{"compound": "WMo2Te2Se4", "space_group": "No. 156", "method": "r²SCAN+rVV10", "formation energy per atom [eV per atom]": -0.5}